{"formula": "a-InGaZnO4 (cooling rate 3 K/ps)", "case": "O atom (bonded to 3 In and 1 Zn; 2.85 Å from the defect) at interstitial H (charge -1; as H on metal; nearest metals Zn at 1.6 Å, Zn at 1.8 Å, Ga at 2.8 Å, Ga at 3.0 Å and In at 3.1 Å)", "xc": "LAK on r2SCAN geometries", "remark": "such values missed their lab check; a learned potential made the glass; usually not the lowest form at this charge", "¹⁷O quadrupole coupling C_Q (eQV_zz/h) [MHz]": 1.69}